crystal	symmetry	case	theory	remark	result
monoclinic ZrO2 of space group P21/c doped with Gd (6.25% of cation sites) and Si (3.12% of cation sites), compensated by vacancies on 1.56% of O sites	-	relaxed lattice parameters and positions (zero stress), one Zr29Gd2SiO63 SQS, no configurational averaging	r²SCAN+rVV10	-	calculated density 5.830 g/cm3; effective phonon frequency of the polar modes 340 cm-1
gas-phase dissociative ionization e⁻ + SiCl(OMe)2 → SiCl(OMe) + OCH3⁺ (rearranged) + 2 e⁻	-	-	r²SCAN-D4//ωB97X-D3(BJ)	not checked against measurements	thermochemical threshold Eth(0 K) 10.38 eV
TaRuP	Pnma	r2SCAN structure, axes b < a < c	LAK	-	areal ballistic conductance for transport normal to the (001) plane 0.136 ×10¹⁵ S/m²; areal ballistic conductance for transport normal to the (100) plane 0.195 ×10¹⁵ S/m²; areal ballistic conductance for transport normal to the (010) plane 0.206 ×10¹⁵ S/m²; areal ballistic conductance for transport normal to the (110) plane 0.206 ×10¹⁵ S/m²; areal ballistic conductance for transport normal to the (101) plane 0.178 ×10¹⁵ S/m²; areal ballistic conductance for transport normal to the (011) plane 0.197 ×10¹⁵ S/m²
Ir_6/β-Si3N4(10-10), NH2 density 4.5 nm⁻², NH density 4.5 nm⁻²	-	no reaction with the surface	r²SCAN+rVV10	this method missed its lab check; may include a change of the surface itself; an atom lies within the surface; the program warned about an electronic state; the flat form isn't level	energy of the heaped or upright form less the flat-lying form -0.39 eV
an adlayer of CH on Ni/Si-terminated NiSi(010) (axes b < a < c)	-	1.16 nm² cell	rev-vdW-DF2	-	work function at an adsorbate density of 6.9 nm⁻² 4.25 eV; adsorbate Bader charge, averaged over the adlayer, at 6.9 adsorbates/nm² -1.68 e
low-density amorphous InGaZnO4 (4.75 g/cm³)	-	O atom (bonded to 1 In and 2 Ga at 1.87 to 2.05 Å), quenched structure 6, no defects	HSE06 on r²SCAN geometries	such values missed their lab check; a learned potential made the glass	oxygen-17 quadrupolar coupling C_Q 6.97 MHz
amorphous SiO2 surface carrying 4.1 × 10¹⁴ OH/cm²	-	band of the symmetric N-C stretch of CH3 bonded to N (mixed with the rock of CH3 bonded to N; one mode per cell) at the reacting site after the step O-H* + O-Hf(C5H5)(NMe2)2* → (O)2Hf(C5H5)(NMe2)* + HNMe2 (earlier: HfCp(NMe2)3 binds at O-H and loses NMe2 as HNMe2), computational cell 1.5 nm² in area	r²SCAN+rVV10	one small patch, and a learned potential made the glass; the product may have lower forms	average length of the stretching bonds 1.467 Å; axial component of the bond's Cartesian interatomic force constant 18.2 eV/Å²; assigned motion's contribution to the vibrational band 46 %
gas-phase dissociation CoCl2(tmeda) → CoCl2 + tmeda	-	tmeda: tetramethylethylenediamine	PBE0-D3(BJ)//ωB97X-D3(BJ)	not checked against measurements	bond cleavage energy at 0 K 2.25 eV
pristine Ru(0001)	-	bis(cyclopentadienyl)ruthenium adsorbed on a full inhibitor layer of aniline (bound by aniline → C6H6N* + ½ H2; 1.9 per nm²), less one molecule per cell,, 1.57 nm² of surface per supercell	r²SCAN+rVV10	not checked against measurements	molecular E_ads, negative for exothermic adsorption -2.40 eV
vacancy-compensated Sc-doped Pca2₁ HfO2, Sc on 6.25% of cation sites and vacancies on 1.56% of O sites	-	film orientation (001), +2% biaxial strain, Hf30Sc2O63 simulation cell, one quasi-random structure	r²SCAN+rVV10	not checked against measurements	a-axis lattice parameter 5.329 Å; b-axis length 5.119 Å; unit-cell edge c 4.999 Å
third transition state in the aqueous cleavage of the Ge-Ge bond of Ge(GeH3)(OH)2-GeH3 (a cluster model of germanium) by HF	-	3 further explicit waters, etchant at 1 mol/L, associative path; at this point: 2 H transfers	B3LYP-D4/C-PCM	-	Ge–Ge(leaving group) distance 4.131 Å; imaginary frequency (absolute value) 1353 cm-1
diamond cubic Si	Fd-3m	interstitial C next to interstitial C, charge -1, spin 1/2, about Cs symmetry, nucleus: Si with 4 Si at 2.31 to 2.36 Å, 3.35 Å from the atom with the most spin, mean of 2 alike	r²SCAN on HSE06 geometries	-	N↑ − N↓ in the atom's Voronoi cell 0.034 electrons
the aqueous cleavage of the Si-H bond of Si(SiH3)3-H (a cluster model of silicon) by OH⁻	-	3 further explicit waters, etchant at 1 mol/L, associative path	DLPNO-CCSD(T)/CBS//B3LYP-D4 plus ωB97M-V/SMD solvation	this method missed its lab check	Gibbs energy of activation at 25 °C taken as the largest increase from the reactants or any preceding minimum 88.3 kJ mol⁻¹; per-bond log10 TST rate (rate in s⁻¹) for 1 M etchant at T = 25 °C -2.7
the gas-phase ligand exchange WH2Cp2 + Al(CH3)2Cl → WHCp2Cl + AlH(CH3)2	-	-	r²SCAN-D4//ωB97X-D3(BJ)	not checked against measurements	reaction enthalpy ΔHr (298 K) 109.2 kJ mol⁻¹
one Co atom on free-standing monolayer 1H-WSe2 with one Se vacancy in the upper face	-	-	HSE06+rVV10 on r²SCAN+rVV10 geometries	not checked against measurements	Eb(top→bottom) through the sheet, referenced to the landing site 3.25 eV; Eb(bottom→top) through the sheet, referenced to the landing site 1.37 eV
reaction CH2CHCHO* + O* → CH2CHCO* + OH* on the Rh(111) surface	-	-	optB88-vdW//rev-vdW-DF2	not checked against measurements	reaction energy with each species adsorbed separately 0.09 eV
gaseous SnH2I	-	name: dihydridoiodotin	ωB97M-V//ωB97X-D3(BJ)	not checked against measurements	vertical IE 8.32 eV; adiabatic ionization potential 7.55 eV; adiabatic electron affinity Eea 2.68 eV
interstitial O near the interface of amorphous Al2O3 on amorphous InGaZnO4	-	2.3 Å into the amorphous Al2O3 from interface 1, bonded to 1 Al + 1 In + 1 O at charge +1, bonded to 2 Al + 1 In at charge -2, Fermi level at the VBM of amorphous InGaZnO4, against O2 molecules	HSE06	one site in one model; includes a wider rearrangement of the stack; the defect moves or rebonds away from this site; not converged with the cell's size; not checked against measurements	defect formation energy E_f for q = -1 2.79 eV
a shorted capacitor of polar (Pca21) Hf0.5Zr0.5O2 (001) between Si-ended CoSi2(001) electrodes	-	12 cation planes thick, ordered alloy, fluorite-type CoSi2 strained to fit the film, abrupt single-domain model, polarization counted from cubic fluorite	LDA on r²SCAN+rVV10 geometries	not checked against measurements; the electrode is strained by up to 5.1%	normal component of the electric field within the film (negative if directed against the polarisation) 0.0 MV/cm
one Li atom on free-standing monolayer 1T-SnS2 with two S vacancies, one in each face and as close as they can be	-	-	RPBE on r²SCAN+rVV10 geometries	not checked against measurements	trans-sheet penetration energy barrier measured from the as-landed position 1.20 eV
Ti2AlC	P63/mmc	diffusion of interstitial copper	optB86b-vdW on r²SCAN geometries	not checked against measurements	barrier to migration parallel to the (001) plane 0.60 eV; Em (3D), upper bound 6.54 eV; solution energy at the highest saddle point, relative to bulk Cu 0.89 eV
SiC	F-43m	90° Shockley partial, Burgers vector 1/6⟨112⟩, line along ⟨110⟩, glide plane (111), core structure: glide set, with the single-period reconstruction, dipole array with cores 15 Å apart	HSE06 on r²SCAN geometries	the same calculation in r2SCAN missed its lab check	E_core − E_core(lowest structure in r2SCAN), C/Si core average 0.083 eV/Å
gaseous Sc(SiMe3)Cl2⁺	-	doublet, rearranged, cation of: dichloro(trimethylsilyl)scandium	ωB97X-D3(BJ)	-	ZPE correction 3.101 eV
reaction MoHO2Cl* + H* → MoO2Cl* + H2* on the Mo(110) surface	-	-	harmonic transition-state theory on rev-vdW-DF2	this method missed its lab check on barriers	200 °C forward rate constant per site at unit coverages, log10(k/s⁻¹) 0.7; 300 °C forward rate constant per site at unit coverages, log10(k/s⁻¹) 2.9; 400 °C forward rate constant per site at unit coverages, log10(k/s⁻¹) 4.5; 300 °C reverse rate constant per site at unit coverages, log10(k/s⁻¹) 9.5
rutile-structured TiO2 with Ti-site co-substitution of 1 La and 1 Sb per 8-f.u. supercell	-	most stable configuration found, cell and ions fully relaxed, C2 symmetry, ideal rutile axes (a ≤ b)	PBEsol	the same calculation in PBEsol on the r2SCAN+rVV10 structure missed its lab check; the rutile cell is partly reconstructed; functionals give different forms of the rutile cell	ε∞ along a 5.61; high-frequency relative permittivity ε∞ in the b direction 5.61; optical dielectric constant along the c axis 6.24
P42/nmc-phase ZrO2 whose cation sites are 18.8% Lu and whose O sites are 4.69% vacant, the vacancies compensating the dopant	-	relaxed lattice parameters and positions (zero stress), one Zr26Lu6O61 SQS, no configurational averaging	LDA	not checked against measurements; nearer to cubic than to tetragonal	tr(ε∞)/3 5.34
amorphous InGaZnO_x (In/Ga/Zn molar ratio 5/1/6)	-	Zn atom (bonded to 4 O; to 5 O without the defect; 3.75 Å from the defect) at interstitial H (charge -1; as a hydroxyl; nearest metals Zn at 2.4 Å, In at 2.6 Å, In at 2.8 Å, In at 2.9 Å and In at 3.1 Å)	r2SCAN	not checked against measurements; a learned potential made the glass; metals trap two of the electrons, and in HSE06 such forms are almost never as stable as charge +1; includes a lasting rearrangement of the glass; without the cell's charged background, about 0.2 eV higher per unit of positive charge; with the core hole its sign may differ	initial-state contribution to the Zn 1s binding energy shift from the average over Zn atoms in the defect-free film 0.57 eV; defect-induced initial-state shift in the Zn 1s binding energy of the same atom 0.27 eV
nickel (111) surface with adsorbed CN	-	slab area 0.85 × 10⁻¹⁴ cm² per cell	rev-vdW-DF2	-	work function at an adsorbate density of 1.2 nm⁻² 5.45 eV; adsorbate Bader charge, averaged over the adlayer, at 1.2 adsorbates/nm² -0.82 e; work function at an adsorbate density of 2.4 nm⁻² 5.58 eV; adsorbate Bader charge, averaged over the adlayer, at 2.4 adsorbates/nm² -0.81 e; work function at an adsorbate density of 3.5 nm⁻² 5.71 eV; adsorbate Bader charge, averaged over the adlayer, at 3.5 adsorbates/nm² -0.79 e
vacancy-compensated La-doped Pca2₁ Hf0.5Zr0.5O2, La on 6.25% of cation sites and vacancies on 1.56% of O sites	-	(111) film, -2% biaxial strain, Hf15Zr15La2O63 SQS cell, homogeneous polarization switching with polar and spacer layers interchanged	PBEsol	not checked against measurements	relative energy of the reversed state (initial state = 0, dopants not redistributed) 31.9 meV per formula unit; switched charge density along c divided by two (Ps) 50.7 μC/cm2
Pca2₁ Hf0.5Zr0.5O2 with 6.25% Ge on the cation sites	-	(111) film, +1% biaxial strain, Hf15Zr15Ge2O64 SQS cell, homogeneous polarization switching with polar and spacer layers interchanged	r²SCAN+rVV10	another path to the same state is lower	transition-state cell volume normalized per cation site 35.10 Å^3; theoretical electronic band gap (at the transition state) 4.66 eV
isolated neutral Si–Cu atom pair	-	lowest-energy state found, μ > 0 for Cu(δ+) polarity	scalar-relativistic r²SCAN	-	μ at 0.2 Å separation 0.34 D; μ at 0.25 Å separation -4.95 D; μ at 0.3 Å separation -4.47 D; μ at 0.35 Å separation -1.15 D; μ at 0.4 Å separation 0.50 D; μ at 0.45 Å separation 1.95 D
antipolar orthorhombic Pbca HfO2 with a cobalt cation fraction of 9.38% and a compensating oxygen-vacancy concentration of 4.69% of O sites	-	relaxed lattice parameters and positions (zero stress), one Hf29Co3O61 SQS, no configurational averaging	r²SCAN+rVV10	-	cell volume normalized per cation site 32.74 Å^3; net spin moment per supercell from a spin-parallel start 9 μB